Calculated properties

Task: estimate the PBE0@PBE result for the (110) surface plane of WMgO₄ (I4₁/amd) (7.1 Å film).
Answer: ionization energy 8.79 eV

Task: estimate the DFT (PBEsol) result for a (10-10) thin film of Ta₂C (about 8 Å thick, with V for the outermost Ta).
Answer: density of states N(E) averaged over approximately EF ± 0.2 eV 0.731 states/eV per atom and degree of spin polarisation around EF 14.13 %

Q: What does DFT (PBEsol) give for the (010) surface plane of WVSi₄ (Cmmm) (11.7 Å film)?
A: The WF is 4.38 eV.

Task: estimate the mBJ result for Zr₂SrBaO₆ (I-42m).
Answer: electron band mass 0.80 m_0